{"formula": "Hf4CN3", "sg": "P-3m1, trigonal", "xc": "PET-OMat-S (machine-learned potential)", "bulk modulus [GPa]": 231}
{"formula": "Cs2Na2MgZnO4", "sg": "C2, monoclinic", "xc": "DFT-PBEsol", "mean electron effective mass [electron masses]": 0.32}